Crystal; Case; Theory; Remark; In 1s binding energy shift in the initial-state approximation, relative to the In mean in the pristine film [eV]; Defect-induced initial-state shift in the In 1s binding energy of the same atom [eV]
a-In–Ga–Zn–O with cation ratio In:Ga:Zn = 2:2:1; "In atom (bonded to 6 O; 2.73 Å from the defect) at interstitial H (charge +1; as a hydroxyl; nearest metals In at 2.3 Å, Ga at 2.6 Å, In at 2.6 Å, In at 2.7 Å and Ga at 2.9 Å)"; DFT (r2SCAN); "not checked against measurements; a learned potential made the glass; without the cell's charged background, about 0.2 eV higher per unit of positive charge; with the core hole its sign may differ"; -0.02; -0.24
non-crystalline In-Zn oxide of metal composition In:Zn = 1:1; "In atom (bonded to 5 O; to 6 O without the defect; 2.33 Å from the defect) at an O vacancy (charge +2; the missing O was bonded to 2 In and 1 Zn; nearest metals In at 2.1 Å, Zn at 2.2 Å, In at 2.3 Å, Zn at 2.9 Å and In at 2.9 Å)"; DFT (r2SCAN); "not checked against measurements; a learned potential made the glass; without the cell's charged background, about 0.2 eV higher per unit of positive charge; with the core hole its sign may differ"; 0.29; 0.48